First-principles data

According to r2SCAN+rVV10, H-adatom-decorated Hf_Mo in isolated 1L 2H-MoSe2 has a charge state with the lowest formation energy at midgap EF of -1 e.